DFT results

Q: What does r2SCAN+rVV10 give for SnP₂S₆ (#146)?
A: The density ρ is 3.04 g/cm3, the formation energy with respect to competing phases is -48 meV atom⁻¹ and the cohesion energy is 3.60 eV per atom.

Q: What does r²SCAN give for Ca₃Mn₂N₂F₄ (#59)?
A: The density ρ is 3.72 g/cm3, the formation energy with respect to competing phases is 28 meV atom⁻¹ and the cohesion energy is 5.00 eV per atom.

Task: estimate the r2SCAN+D4 result for NH₃Br (#160).
Answer: density ρ 2.56 g/cm3

Q: What does r2SCAN+rVV10 give for Cs₂HgNiBr₆ (#225)?
A: The density ρ is 5.45 g/cm3, the formation energy with respect to competing phases is 41 meV atom⁻¹ and the cohesion energy is 2.80 eV per atom.

Task: estimate the r²SCAN result for CdCrO₃(SO₄) (#4).
Answer: density ρ 3.12 g/cm3 and cohesion energy 4.30 eV per atom

As measured, CsCdCl3 (P63/mmc) has a density of 3.96 g/cm³ (single crystal, measured density).
Q: What does r²SCAN give for cubic CsCdCl3 (Pm-3m)?
A: The density ρ is 4.02 g/cm3, the formation energy with respect to competing phases is -20 meV atom⁻¹ and the cohesion energy is 2.92 eV per atom.

When AgCd2GaS4 (Pmn21) is measured, the density is 4.7557 g/cm³ (orthorhombic, X-ray density).
Task: estimate the r²SCAN result for wurtz-stannite AgCd₂GaS₄.
Answer: density ρ 4.69 g/cm3, formation energy with respect to competing phases -1 meV atom⁻¹ and cohesion energy 3.18 eV per atom

Task: estimate the r2SCAN+rVV10 result for Th2C15 (C2/m) (no spin).
Answer: density ρ 5.74 g/cm3, cohesion energy 7.58 eV per atom and density of states at the Fermi level 0.26 per eV per atom